Simulation summary

crystal  space group  method  remark  energy of mixing from P and As in the Cmce structure [meV/atom]
As5P3  No. 1  HSE06+D3(BJ)  doubtful: it includes the strain energy of another functional's geometry  41.03